DFT results

Task: estimate the PBEsol+SOC result for La$_{2}$FeIr$_{4}$Ge$_{3}$ [P-4m2] (remark: not the ground state).
Answer: net moment 0.2 μB per atom

Q: What does LDA give for VAu$_{4}$ [I4/m] (parallel (FM) spin order)?
A: The net moment is 0.3 μB per atom.
As measured, VAu4 (Ni4Mo type, I4/m) has a saturation moment per atom of 0.184 μB.

Q: What does v2-sregTM give for V$_{3}$IrNi$_{3}$Si$_{5}$ [R3m]?
A: The net moment is 0.1 μB per atom.

Task: estimate the PBEsol result for Ba$_{2}$Mg$_{4}$CoPt [Amm2] (Amm2 ordered phase, 44% dissimilar pairs).
Answer: net moment 0.0 μB per atom

Q: What does rVV10 give for TaFeTe2 [P3m1] (spins up-up-down)?
A: The net moment is 0.1 μB per atom.

Task: estimate the vdW-DF-cx result for AlB2-type CrB2 [P6/mmm] (+3% biaxial strain in the (0001) plane).
Answer: net moment 0.1 μB per atom

Task: estimate the r2SCAN result for FeCo$_{2}$Ga [P4/mmm].
Answer: net moment 1.3 μB per atom
When FeCo2Ga (Fm-3m) is measured, the saturation moment per atom is 1.3 μB (low temperature compared to Tc, SQUID magnetometry).

Task: estimate the LAK result for TiVCr2N4 [Pmmm] (at 4 GPa).
Answer: net moment 0.7 μB per atom

Task: estimate the HSE12s result for MoCo$_{3}$B$_{2}$ [P6/mmm] (constrained to the NbCo$_{3}$B$_{2}$ lattice) (remark: doubtful).
Answer: net moment 1.0 μB per atom

Q: What does r2SCAN give for CrSn$_{2}$ [P6$_{2}$22]?
A: The net moment is 1.3 μB per atom.

Q: What does r²SCAN-L give for FePt$_{2}$Ni [P4/mmm] (shear strain of +2.25% between the [110] and [001] directions)?
A: The net moment is 1.2 μB per atom.

Q: What does LDA give for ScCoC [P4$_{2}$/mmc] (ferromagnetic (110) planes stacked antiferromagnetically) (remark: doubtful)?
A: The net moment is 0.0 μB per atom.